LaRu3Pb2 (P6/mmm), pressure: 3 GPa by GGA-PBEsol -> N(E) within ~0.2 eV of EF 1.127 states/eV per atom, spin polarization near EF -11.82 %, largest on-site spin moment 0.189 μB
Al4S3Se3 (P2/m), +1.5% uniaxial strain along [100] by PBEsol+D3(BJ) -> calculated band-gap energy 0.45 eV